Ni₂CoMoSi₅(100) slab (I4̄m2, #119), 3.8 Å thick; vdW-DF2; DOS near EF (about ±0.2 eV): 0.941 states/eV per atom
Al₂Pd₅(001) slab (C2/c, #15), 3.6 Å thick; r2SCAN (remark: doubtful); DOS near EF (about ±0.2 eV): 0.341 states/eV per atom
SrNiSi3 (I4mm); HSE06; DOS near EF (about ±0.2 eV): 0.263 states/eV per atom
Ti2FePt (P4/mmm), (110) surface, 10.1 Å film; r2SCAN; DOS near EF (about ±0.2 eV): 0.861 states/eV per atom
Mo₃Nb₂Ta(100) slab (Pmma, #51), 9.1 Å thick; r2SCAN+SOC (remark: doubtful); DOS near EF (about ±0.2 eV): 0.835 states/eV per atom
MoZrTi₂C₄(112̄0) slab (R3m, #160), 7.8 Å thick; r2SCAN+D3(BJ); DOS near EF (about ±0.2 eV): 0.338 states/eV per atom
Au4In2Sb (R-3m), (10-11) surface, 15.6 Å film; WC; DOS near EF (about ±0.2 eV): 0.393 states/eV per atom
Mn₄GeS₈, (001) film, roughly 14 angstroms thick, using the ordered phase's crystallographic axes, outermost sulfur atoms replaced by tellurium; PBEsol (remark: doubtful); DOS near EF (about ±0.2 eV): 0.525 states/eV per atom; electron spin polarization in an energy window around EF: 18.83 %; highest spin moment of any atom: 1.484 Bohr magnetons